N diffusion along the Σ5 (210)[001] symmetric tilt grain boundary in fcc Rh by RPBE (remark: the same calculation in r2SCAN missed its lab check) → [001] diffusion activation energy, migration plus any defect formation 0.57 eV, [1$\bar{2}$0] diffusion activation energy, migration plus any defect formation 0.76 eV, activation energy in the easiest direction minus the bulk value -0.56 eV, activation energy in the easiest direction minus the bulk value, plus the segregation energy -1.60 eV
S diffusion in bulk fcc Cu by r2SCAN (remark: this method missed its lab check) → diffusion activation energy Q, including any defect formation 1.47 eV